Calculated properties

r2SCAN+rVV10 gives (Be, Sn) co-doped layered hexagonal AlN with 12.5% Be and 12.5% Sn on the cation sites, layers held flat (zero pressure, one Al36Be6Sn6N48 SQS) (remark: not checked against measurements) an energy relative to the wurtzite phase of 275.2 meV per formula unit.